DFT results

| crystal | space group | case | method | result | measured |
|---|---|---|---|---|---|
| InSnO₃Br | Pmmm | gallium dopant on a tin site (GaSn), on 1 of 4 sublattice sites | PBEsol | a-axis lattice constant 3.567 Å; cell length b 4.000 Å; unit cell dimension c 6.549 Å; avg. dopant–NN distance (6 neighbors) 2.091 Å; ΔV_atom/V_atom -1.590 % | - |
| In₂AlN₃ | Cm | silicon dopant on a nitrogen site (SiN) (site 2 of 6), 4.17% Si doping | r2SCAN | a-axis lattice constant 17.82 Å; cell length b 3.383 Å; unit cell dimension c 5.617 Å; avg. dopant–NN distance (4 neighbors) 2.390 Å; ΔV_atom/V_atom 2.771 % | - |
| MgMnS₃ | R-3 | vanadium dopant on a manganese site, on 1 of 6 sublattice sites | PBEsol | a-axis lattice constant 6.066 Å; unit cell dimension c 16.60 Å; avg. dopant–NN distance (6 neighbors) 2.341 Å; ΔV_atom/V_atom 0.432 % | - |
| Zr2Ag | I4/mmm | - | PBEsol | a-axis lattice constant 3.215 Å; unit cell dimension c 11.90 Å; ρ_calc 7.838 g/cc; mean nearest-neighbour distance 2.983 Å; shortest interatomic distance 2.983 Å | a = 3.253 Å (C11b) |
| Fe₃PtNi₈ | Pmmm | cobalt dopant on a nickel site (CoNi) (site 1 of 5), 6.25% Co doping | PBEsol | a-axis lattice constant 3.563 Å; cell length b 3.543 Å; unit cell dimension c 10.53 Å; avg. dopant–NN distance (12 neighbors) 2.474 Å; ΔV_atom/V_atom 0.088 % | - |
| BiSb₃Te₆ | Cm | titanium dopant on an antimony site (TiSb) (site 2 of 3), on 1 of 9 sublattice sites | PBE+D3(BJ) | a-axis lattice constant 7.416 Å; cell length b 4.277 Å; unit cell dimension c 20.04 Å; avg. dopant–NN distance (6 neighbors) 2.838 Å; ΔV_atom/V_atom -1.459 % | - |
| LiNbO3-type LiTaO₃ | - | nitrogen dopant on an oxygen site (NO), 16.7% N doping | r2SCAN | a-axis lattice constant 5.173 Å; unit cell dimension c 13.95 Å; avg. dopant–NN distance (4 neighbors) 2.157 Å; ΔV_atom/V_atom 2.368 % | - |
| Bi₃Se₄ | - | sheet | LDA | a-axis lattice constant 4.235 Å; thickness excluding van der Waals radii 9.905 Å | - |